Computed values

- NbTa2Si6 in C2/m: PBE electronic DOS in a window of about ±0.2 eV centered on the Fermi energy 0.293 states/eV per atom
- NbPtSe$_{4}$ in C2/m: r²SCAN electronic DOS in a window of about ±0.2 eV centered on the Fermi energy 0.595 states/eV per atom
- TiW in Cmmm, -1% biaxial strain in the (001) plane: PBE electronic DOS in a window of about ±0.2 eV centered on the Fermi energy 1.373 states/eV per atom, average electron speed at the Fermi level 4.161 10⁵ m/s
- SrBeTiPb$_{2}$ in P4/nmm, +1.5% biaxial strain in the (001) plane, other dimensions held: MS2 (remark: doubtful) electronic DOS in a window of about ±0.2 eV centered on the Fermi energy 0.487 states/eV per atom, largest atomic spin magnetic moment 1.305 μ_B